Computed values

* AgSH (R3m): r²SCAN+rVV10 density 4.74 g/cm^3, energy relative to the most stable decomposition products 38 meV per atom, cohesive energy (E_coh) 2.96 eV/atom
* BaGa2Br5Cl (P2_12_12_1): HSE06 calculated VBM–CBM gap 4.41 eV
* LaRu3Ge2 (P6/mmm): r2SCAN net magnetization 0.00 μB per atom
* CaHf2N3 (P-3m1): r²SCAN+rVV10 V/N 12.4 Å³ per atom